Computed values

1. m-HfO2, Ni interstitial (Ni_i), spin magnetic moments of 1 and 0 μB in charge states -1 and -2, respectively: DD-r2SCAN (remark: one charge is never the lowest (negative U)) (-1/-2) thermodynamic transition level above the valence band edge 5.69 eV, (-1/-2) thermodynamic transition level below the conduction band edge 0.89 eV
2. InGaZnO4 in P2/m, W–vacancy defect pair (W_In–V_Ga), cation-ordered model, 6-fold O-coordinated In site, mean neighbour distance 2.19 Å, spin moment 0 μB at charge 0 and 1 μB at charge -1, higher-energy local minimum at charge 0: HISS (remark: the same atoms are lower as another defect; this method missed its lab check) (0/-1) thermodynamic transition level above the valence band edge 3.21 eV, (0/-1) thermodynamic transition level below the conduction band edge 0.83 eV
3. diamond cubic Si in Fd-3m, Al–Al defect pair (Al_Si–Al_Si), spin magnetic moments of 0 and 1 μB in charge states 0 and -1, respectively: HISS (remark: this method missed its lab check) (0/-1) thermodynamic transition level above the valence band edge 0.62 eV, (0/-1) thermodynamic transition level below the conduction band edge 0.80 eV
4. an extra Ni atom in amorphous SiOₓ with x = 1.75, mean over cells' lowest sites: DD-PBE0 on r2SCAN geometries (remark: not checked against measurements; the glass is a bond-switching model) (+2/+1) thermodynamic transition level above the valence band edge 2.13 eV, (+1/0) thermodynamic transition level above the valence band edge 4.88 eV, (0/-1) thermodynamic transition level above the valence band edge 5.59 eV
5. an extra Mo atom in amorphous TiSi2O6, mean over cells' lowest sites: PBEsol on r2SCAN geometries (remark: not checked against measurements; a learned potential made the glass; charge or spin leaves the guest in some cells; an electronic state is unsure) (+1/0) thermodynamic transition level above the valence band edge 2.96 eV
6. bromellite (BeO), Li–vacancy defect pair (Li_Be–V_Be), most favourable atomic arrangement for each defect charge: HSE06 (remark: not checked against measurements) (0/-1) thermodynamic transition level above the valence band edge 1.59 eV, linear pressure coefficient of ε(0/-1) − E_VBM 6 meV/GPa, pressure coefficient of the depth of the (0/-1) charge transition level below the conduction band edge 44 meV/GPa
7. an extra Fe atom in amorphous HfO2, mean over cells' lowest sites: PBEsol on r2SCAN geometries (remark: not checked against measurements; a learned potential made the glass; charge or spin leaves the guest in some cells) (+1/0) thermodynamic transition level above the valence band edge 2.83 eV
8. B-Ta2O5, N interstitial (N_i): DD-RSH-CAM (remark: a lower state may be missing; an unsure finite-size correction; this method missed its lab check) (+5/+3) thermodynamic transition level above the valence band edge 2.41 eV, (+5/+3) thermodynamic transition level below the conduction band edge 3.24 eV
9. α-Al2O3 in R-3c, C on Al's site, net spin 0 μB at charge -1 and 1 μB at charge -2, in a metastable form at charge -1: HSE06 (remark: it has rearranged away from the named sites; one charge is never the lowest (negative U)) (-1/-2) thermodynamic transition level above the valence band edge 5.64 eV, (-1/-2) thermodynamic transition level below the conduction band edge 2.47 eV
10. ferroelectric SrBi2Ta2O9, substitutional Cr impurity at the Bi site (Cr_Bi): r2SCAN with HSE06 band edges (remark: less sure for a partly filled d or f shell; the host's gap is unsure; this method missed its lab check) (+3/0) thermodynamic transition level above the valence band edge 1.88 eV, (+3/0) thermodynamic transition level below the conduction band edge 1.89 eV, (0/-1) thermodynamic transition level above the valence band edge 3.13 eV, (0/-1) thermodynamic transition level below the conduction band edge 0.64 eV
11. zinc-blende ZnS in F-43m, Au on Zn's site, net spin 1 μB at charge 0 and 0 μB at charge -1: HSE06 (0/-1) thermodynamic transition level above the valence band edge 1.00 eV, (0/-1) thermodynamic transition level below the conduction band edge 2.38 eV [lab value: ZnS (phase not stated): defect level above the valence band = 1200 meV (for Au, acceptor), defect level above the valence band = 1.22 eV (for Au, singly charged activator (acceptor), optical)]
12. wurtzite GaN, P–vacancy defect pair (P_N–V_N), spin magnetic moments of 0 and 1 μB in charge states +3 and +2, respectively: DD-r2SCAN (remark: one charge is never the lowest (negative U)) (+3/+2) thermodynamic transition level above the valence band edge 0.71 eV, (+3/+2) thermodynamic transition level below the conduction band edge 2.98 eV
13. diamond (C), Be–vacancy defect pair (Be_C–V_C), spin magnetic moments of 1 and 0 μB in charge states +1 and 0, respectively: r2SCAN (remark: one charge would lose its carrier to a band; this method missed its lab check) (+1/0) thermodynamic transition level above the valence band edge -0.26 eV, (+1/0) thermodynamic transition level below the conduction band edge 4.62 eV
14. zinc-blende BP in F-43m, Bi on B's site: r2SCAN with HSE06 band edges (remark: spin-orbit coupling matters here, and is left out; an unsure finite-size correction) (+2/+1) thermodynamic transition level above the valence band edge 0.76 eV, (+2/+1) thermodynamic transition level below the conduction band edge 1.20 eV
15. rhombohedral LaAlO3 in R-3c, substitutional N impurity at the O site (N_O), spin magnetic moments of 2 and 1 μB in charge states +1 and 0, respectively: HISS (remark: one charge is never the lowest (negative U); the spin is unsure; this method missed its lab check) (+1/0) thermodynamic transition level above the valence band edge 1.78 eV, (+1/0) thermodynamic transition level below the conduction band edge 4.38 eV
16. zinc-blende GaAs, substitutional F impurity at the As site (F_As), spin magnetic moments of 1 and 0 μB in charge states +1 and 0, respectively: HISS (remark: one charge is never the lowest (negative U); it has rearranged away from the named sites; this method missed its lab check) (+1/0) thermodynamic transition level above the valence band edge 0.61 eV, (+1/0) thermodynamic transition level below the conduction band edge 1.11 eV